At the PBEsol level, tetragonal Au₂CuAl [I-4m2, no. 119] shows a lowest q = 0 optical phonon frequency ν_opt (minus sign if imaginary) of 83.72 1/cm.
According to RPBE, monoclinic Co₄NiSi₁₀ [C2/m, no. 12] has an electronic DOS in a window of about ±0.4 eV centered on the Fermi energy of 0.287 states/eV per atom.